Calculated properties

When Al substituting for Cu in CuBr2 [C2/m] (under -0.8% of biaxial strain in the (001) plane, 16.7% Al) is calculated with PBE+D3(BJ) (remark: doubtful: the average over energy may be far from the value at the Fermi level itself, and can even change the other way), the average DOS within approximately ±0.4 eV of the Fermi level is 0.614 states/eV per atom.
We ran GGA-PBE on Br1 Cd3 Cl3 F2 [Fmm2] and found that its average distance from Cl to its 3 nearest neighbors is 2.674 Å.